First-principles data

According to MACE-MPA-0 (machine-learned potential), Au4In3Sb (P2/c) has a maximum zone-centre vibrational frequency of the computational cell of 133.6 1/cm.

At the MACE-MPA-0 (machine-learned potential) level, BiSbTe2O7 (C2/m) shows a maximum zone-centre vibrational frequency of the computational cell of 673.2 1/cm and a configurational energy (C2 ordering taken as zero) of 2.569 meV per atom.

According to SevenNet-l3i5 (machine-learned potential), Sr2ScNbO6 (P4/mbm) has a maximum zone-centre vibrational frequency of the computational cell of 784.2 1/cm and a configurational energy (I4/m ordering taken as zero) of 51.70 meV per atom.

According to MACE-MPA-0 (machine-learned potential), Ti3MoCo2Si2Ge (Ima2) has a maximum zone-centre vibrational frequency of the computational cell of 435.6 1/cm and a configurational energy (Pm ordering taken as zero) of 0.458 meV per atom.

According to PET-MAD-S 1.6 (machine-learned potential), Cd2SnZn2Te5 (Cc) has a maximum zone-centre vibrational frequency of the computational cell of 179.0 1/cm and a configurational energy (Imm2 ordering taken as zero) of -6.193 meV per atom.

According to PET-MAD-S 1.6 (machine-learned potential), Ag2SnBiTe4 (Imma) (Imma atomic arrangement with 62% mixed pairs) has a maximum zone-centre vibrational frequency of the computational cell of 145.2 1/cm and a configurational energy (P2/m ordering taken as zero) of 55.30 meV per atom.

At the PET-MAD-S 1.6 (machine-learned potential) level, Ag2InAsS4 (Aem2) shows a maximum zone-centre vibrational frequency of the computational cell of 368.1 1/cm.

At the MACE-MPA-0+D3(BJ) (machine-learned potential) level, KLaZrSnO6 (P-421m) shows a maximum zone-centre vibrational frequency of the computational cell of 745.7 1/cm and a configurational energy (I-4 ordering taken as zero) of 10.57 meV per atom.

At the PET-OMat-S (machine-learned potential) level, SrCu2SiS4 (P-421m) shows a maximum zone-centre vibrational frequency of the computational cell of 329.6 1/cm and a configurational energy (I-42m ordering taken as zero) of 294.4 meV per atom.

At the PET-MAD-S 1.6 (machine-learned potential) level, PbCdSn2Se4 (P2) shows a maximum zone-centre vibrational frequency of the computational cell of 152.3 1/cm and a configurational energy (I4/mmm ordering taken as zero) of 1.760 meV per atom.

According to MACE-MPA-0 (machine-learned potential), MnO (R-3m) (-1.2% biaxial strain in the (0001) plane) has a maximum zone-centre vibrational frequency of the computational cell of 455.5 1/cm.

At the PET-MAD-S 1.6 (machine-learned potential) level, FrRb2TaTe4 (P-42m) (P222 order with 67% unlike pairs) shows a maximum zone-centre vibrational frequency of the computational cell of 216.8 1/cm and a configurational energy (I-42m ordering taken as zero) of 6.161 meV per atom.

At the SevenNet-0 (machine-learned potential) level, Sc2TiN3 (Cmcm) shows a maximum zone-centre vibrational frequency of the computational cell of 499.6 1/cm and a configurational energy (I4/mmm ordering taken as zero) of -0.795 meV per atom.

At the MACE-MPA-0 (machine-learned potential) level, AuCu3-type PuAl3 ((001) in-plane biaxial strain of +4.5%, no out-of-plane cell relaxation) shows a maximum zone-centre vibrational frequency of the computational cell of 202.6 1/cm, an energy relative to the unstrained structure of 40.08 meV per atom and an avg. in-plane stress (+ = tension) of 6.569 GPa.

According to SevenNet-l3i5 (machine-learned potential), CuZnP2O7 (C2/c) has a maximum zone-centre vibrational frequency of the computational cell of 1088 1/cm and a configurational energy (C2 ordering taken as zero) of -1.659 meV per atom.

According to SevenNet-0 (machine-learned potential), CsRb2ReO4 (P-42c) has a maximum zone-centre vibrational frequency of the computational cell of 736.4 1/cm and a configurational energy (I-4 ordering taken as zero) of 3.874 meV per atom.

At the PET-OMAD-S (machine-learned potential) level, Au3AgIn3Sb2 (C2221) shows a maximum zone-centre vibrational frequency of the computational cell of 163.5 1/cm and a configurational energy (I-4m2 ordering taken as zero) of -7.705 meV per atom.

At the MACE-MPA-0 (machine-learned potential) level, In3TiSn2O6 (C2/c) shows a maximum zone-centre vibrational frequency of the computational cell of 538.7 1/cm and an energy relative to the C2/m ordering with 67% unlike pairs of -22.77 meV per atom.

According to SevenNet-l3i5 (machine-learned potential), Rh2AgGe (Pm-3m) has a maximum zone-centre vibrational frequency of the computational cell of 265.7 1/cm and a configurational energy (Fm-3m ordering taken as zero) of -24.30 meV per atom.

At the SevenNet-l3i5 (machine-learned potential) level, CrAu2Ni (I-4m2) shows a maximum zone-centre vibrational frequency of the computational cell of 180.3 1/cm.

At the SevenNet-0 (machine-learned potential) level, Cs2BaCdAs2 (I4mm) (remark: doubtful: it relaxed to a cell whose proportions differ from the given one's by over 8%) shows a maximum zone-centre vibrational frequency of the computational cell of 148.1 1/cm and a configurational energy (P-4m2 ordering taken as zero) of 5.512 meV per atom.

According to MACE-MPA-0 (machine-learned potential), CrTiN2 (Cm) has a maximum zone-centre vibrational frequency of the computational cell of 448.7 1/cm.

At the rev-vdW-DF2 level, CdO (Pnma) (on the lattice of HgO) shows a maximum zone-centre vibrational frequency of the computational cell of 530.1 1/cm.

At the LDA level, CsRbSnI6 (P4/nmm) shows a maximum zone-centre vibrational frequency of the computational cell of 159.9 1/cm and a configurational energy (F-43m ordering taken as zero) of 0.149 meV per atom.

According to SevenNet-l3i5 (machine-learned potential), Hf2TiVO8 (Pmmn) has a maximum zone-centre vibrational frequency of the computational cell of 773.6 1/cm and a configurational energy (Imm2 ordering taken as zero) of -0.955 meV per atom.

According to MACE-MPA-0 (machine-learned potential), cobalt(II) selenide (R-3m) (lattice fixed to that of MnSe) has a maximum zone-centre vibrational frequency of the computational cell of 102.2 1/cm.

At the MACE-MPA-0 (machine-learned potential) level, CaRuPb2O6 (R-3) (R-3 atomic arrangement with 50% mixed pairs) shows a maximum zone-centre vibrational frequency of the computational cell of 564.1 1/cm and an energy relative to the R-3 ordering with 57% unlike pairs of 49.70 meV per atom.

At the PET-OMat-S+D3(BJ) (machine-learned potential) level, K2LiScBr6 (P4/mbm) shows a maximum zone-centre vibrational frequency of the computational cell of 295.2 1/cm and a configurational energy (I4/m ordering taken as zero) of 50.20 meV per atom.

According to SevenNet-l3i5 (machine-learned potential), Sr2SnS3 (C2/m) has a maximum zone-centre vibrational frequency of the computational cell of 226.6 1/cm and a configurational energy (Immm ordering taken as zero) of 14.32 meV per atom.

At the SevenNet-0 (machine-learned potential) level, Na2BaIrO4 (I-4m2) shows a maximum zone-centre vibrational frequency of the computational cell of 688.8 1/cm.

According to SevenNet-0+D3(BJ) (machine-learned potential), SnSc2Se2Te2 (C2) (ordered C2 structure) has a maximum zone-centre vibrational frequency of the computational cell of 211.8 1/cm and a configurational energy (Imm2 ordering taken as zero) of -19.55 meV per atom.

According to PET-OMAD-S (machine-learned potential), Ag2HgGeSe2Te2 (Ama2) has a maximum zone-centre vibrational frequency of the computational cell of 227.4 1/cm and a configurational energy (Fmm2 ordering taken as zero) of 67.00 meV per atom.